First-principles data

With PBEsol, we obtain for Ta3Pd [Pm-3n] a lowest ω_opt(Γ) (< 0 if imaginary) of 84.74 cm^-1.
Calculations on Co2Pt2IrAl [P4mm] with PBEsol yield a lowest ω_opt(Γ) (< 0 if imaginary) of 74.81 cm^-1.
With r2SCAN, we obtain for Ag2 Cu1 Sn1 [I4/mmm, no. 139] a lowest ω_opt(Γ) (< 0 if imaginary) of 78.67 cm^-1.
With LDA, we obtain for Ca1 H1 In1 Sn1 [P3m1, no. 156] a lowest ω_opt(Γ) (< 0 if imaginary) of 106.9 cm^-1.
With PBEsol, we obtain for Ge2 Hf1 Nb1 Sc2 [P-4m2, no. 115] a lowest ω_opt(Γ) (< 0 if imaginary) of 119.0 cm^-1.
Calculations on Cu1 Ga1 Hg2 S4 [I-4, no. 82] with PBEsol yield a lowest ω_opt(Γ) (< 0 if imaginary) of 36.98 cm^-1, a κ_l,avg (300 K) of 1.718 W/(m K), an in-plane (⊥ c) lattice thermal conductivity at 300 K of 1.801 W/(m K), a c-axis phonon thermal conductivity κ_ph at T = 300 K of 1.552 W/(m K) and a mean phonon thermal conductivity κ_ph at 300 K, excluding phonon-isotope scattering of 1.726 W/(m K).
Calculations on Bi1 Cs1 F6 Zn1 [P312, no. 149] (-1.5% biaxial strain parallel to (10-10)) with r2SCAN yield a lowest ω_opt(Γ) (< 0 if imaginary) of -59.82 cm^-1, an average electronic part of the relative permittivity of 2.226 and an orientationally averaged refractive index in the long-wavelength limit of 1.492.
With PBEsol, we obtain for Ag1 Br1 Cl3 Rb1 Tl2 [Pm, no. 6] a lowest ω_opt(Γ) (< 0 if imaginary) of 22.75 cm^-1, an average electronic part of the relative permittivity of 3.965 and an orientationally averaged refractive index in the long-wavelength limit of 1.991.
Calculations on B2Al2N3As [Cmm2] with HSE06 yield a lowest ω_opt(Γ) (< 0 if imaginary) of -367.4 cm^-1.
Calculations on Al1 Cu1 Se4 Sn1 [I-4, no. 82] (ε_biax = +2% in the (001) plane, all other strains zero) with HSE06 yield a lowest ω_opt(Γ) (< 0 if imaginary) of 63.07 cm^-1.
Calculations on At2 Cd1 [R-3m, no. 166] (at 1.5 GPa) with rVV10 yield a lowest ω_opt(Γ) (< 0 if imaginary) of 39.74 cm^-1.
With Stillinger-Weber (force field), we obtain for Hg2 Se3 Te3 Zn4 [P3m1, no. 156] a lowest ω_opt(Γ) (< 0 if imaginary) of 24.47 cm^-1.